- Ca₄As₂N (I4/mmm): DFT (r2SCAN) absolute value of the nuclear quadrupole coupling constant of nitrogen 0.720 MHz, maximum nitrogen nuclear quadrupole resonance (NQR) frequency 0.540 MHz
- MgCuAu2 (P4/mmm): DFT (r2SCAN) absolute value of the nuclear quadrupole coupling constant of copper 6.34 MHz, maximum copper nuclear quadrupole resonance (NQR) frequency 3.17 MHz
- CaB2C2 (P4/mbm): DFT (r2SCAN) absolute value of the nuclear quadrupole coupling constant of boron 2.50 MHz, maximum boron nuclear quadrupole resonance (NQR) frequency 1.25 MHz, principal EFG component Vzz at the C site 2.76 ×10²¹ V/m², ηQ(C) 0.05
- NaEu(C₂O₄)(SO₃)·3H₂O (P-1): r2SCAN+rVV10 absolute value of the nuclear quadrupole coupling constant of sulfur 34.3 MHz, maximum sulfur nuclear quadrupole resonance (NQR) frequency 17.1 MHz
- VFe₁₄Ga (Cmmm): DFT (r2SCAN) absolute value of the nuclear quadrupole coupling constant of gallium 3.77 MHz, maximum gallium nuclear quadrupole resonance (NQR) frequency 2.09 MHz
- Rb₃KCaCl₆ (R-3c): r2SCAN+rVV10 absolute value of the nuclear quadrupole coupling constant of potassium 2.51 MHz, maximum potassium nuclear quadrupole resonance (NQR) frequency 1.26 MHz, principal EFG component Vzz at the Ca site -0.26 ×10²¹ V/m², ηQ(Ca) 0.00, absolute value of the nuclear quadrupole coupling constant of calcium 0.256 MHz, maximum calcium nuclear quadrupole resonance (NQR) frequency 0.055 MHz
- MgAg₈Ga₆ (R-3): DFT (r2SCAN) absolute value of the nuclear quadrupole coupling constant of gallium 16.6 MHz, maximum gallium nuclear quadrupole resonance (NQR) frequency 8.30 MHz
- CaCo₂BP (I4mm): DFT (r2SCAN) absolute value of the nuclear quadrupole coupling constant of cobalt 20.4 MHz, maximum cobalt nuclear quadrupole resonance (NQR) frequency 4.36 MHz, principal EFG component Vzz at the B site 1.44 ×10²¹ V/m², ηQ(B) 0.00, absolute value of the nuclear quadrupole coupling constant of boron 1.41 MHz, maximum boron nuclear quadrupole resonance (NQR) frequency 0.706 MHz